{"formula": "monoclinic Hf₂NbVN₄", "sg": "No. 8", "xc": "HSE06", "calculated band gap [eV]": 0.00}
{"formula": "tetragonal RuCo₂Ni₃Al₆", "sg": "No. 107", "case": "neutral Al vacancy (site 2 of 3), periodic cell with 24 atoms", "xc": "PBEsol", "density of states within about 0.4 eV of the Fermi level [states/eV per atom]": 0.500, "net spin moment of the cell [μB]": 0.000, "largest spin moment on one atom [μB]": 0.000}